Crystal; Space group; System; Functional; Remark; Result
epsilon-InSe; -; freestanding sheet, 2 layers; DFT (LDA); -; ionization energy 5.8 eV
Nb3V2W3; Cmmm; -; MACE-MPA-0 (machine-learned potential); -; energy of formation 0.0 eV/atom
Li2AgBiCl6; R3; neutral Li interstitial, 30-atom cell, from the pure elements; DFT (r2SCAN); -; defect formation energy -1.1 eV
Sc6GeS5; C2/m; -; DFT (r2SCAN); -; volume 18 Å³/atom
TiPd2; I4/mmm; Sn atom occupying a Ti lattice site, 1 in 9; optB88-vdW; doubtful: it includes the strain energy of another functional's geometry; substitution energy 1.1 eV
Nb2Te3; P21/m; -; DFT (PBEsol); -; bulk modulus 76 GPa
Ta4MoRuC2N4; Cm; -; vdW-DF; -; volume 12 Å³/atom
Hf5Nb3In4; Cm; -; DFT (r2SCAN); -; "density 10.94 g/cm³; mean distance to the nearest neighbour 2.978 Å; lattice constant a 7.881 Å; lattice constant b 8.996 Å; lattice constant c 7.250 Å; β of the conventional cell 105.7 °"
HPbSeBr; C2/m; S atom occupying a Br lattice site, 1 in 6; DFT (r2SCAN); doubtful: it includes the strain energy of another functional's geometry; substitution energy 2.2 eV
V5Mo4; I4/mmm; -; PBEsol+DMFT; -; "largest lasting moment of a d shell in the paramagnet 0.207 μB; largest instantaneous moment of a d shell 1.866 μB"
Fe3Co6NiPd5; Cm; -; DFT (r2SCAN); -; calculated band gap 0.0 eV
Sr4SbTe2Cl; I4/mmm; (100) surface, 13.0 Å film; DFT (r2SCAN); -; ionization energy 3.8 eV
La3Cu4Al4; I-42m; Zn atom occupying a Cu lattice site, 1 in 12; DFT (r2SCAN); -; "lattice constant a 7.710 Å; lattice constant c 7.709 Å; mean distance from the doped site to its 4 nearest neighbours 2.570 Å; change in volume per atom 0.546 %"
TaNbVW; -; (110) thin film, about 11 Å thick; DFT (PBEsol); -; work function 4.8 eV
Hf4CuZn; P4/mmm; -; DFT (r2SCAN); -; energy of formation -0.2 eV/atom
La2Pt3IrSn4; C222; neutral La vacancy, 30-atom cell; r2SCAN+SOC; -; density of states within about 0.4 eV of the Fermi level 0.526 states/eV per atom
TlHCl2; P21/m; sheet, 2 layers; hybrid DFT (HSE06); -; electron affinity 3.1 eV
CsZnI3; C2/m; -; DFT (PBEsol); -; volume 42 Å³/atom
Ba2ScP2; C2/c; Se atom occupying a P lattice site, 1 in 12; DFT (r2SCAN); -; substitution energy -0.5 eV
V2TiO5; Cmcm; (001) surface, 9.7 Å film; r2SCAN+D3(BJ)-ATM; doubtful: the result may have an error that comes from the set-up or the analysis; largest spin moment on one atom 1.590 μB
AuAgBiSe3; P21/m; (010) surface, 8.2 Å film; hybrid DFT (HSE06); -; ionization energy 5.3 eV
Sc3Pt2; P-3m1; (10-10) surface, 3.9 Å film; DFT (r2SCAN); -; density of states within about 0.2 eV of the Fermi level 1.182 states/eV per atom
Sn3Se4; C2/m; (110) surface, 7.6 Å film; DFT (r2SCAN); -; electron affinity 4.5 eV
Sr2Ir3AuGa4; C222; Pb atom occupying a Ga lattice site (site 1 of 3), 1 in 12; PET-OMAD-S (machine-learned potential); -; substitution energy 1.4 eV